ωB97X-D3(BJ) predicts that gaseous SiH2(OSiH3)⁺ (singlet, cation of: dihydrido(siloxo)silicon) has a central-atom Hirshfeld charge q(Si) of 0.86 e, a Hirshfeld atomic charge of each terminal H bound to the Si centre of 0.02 e and a Hirshfeld charge on the siloxo ligand of 0.10 e.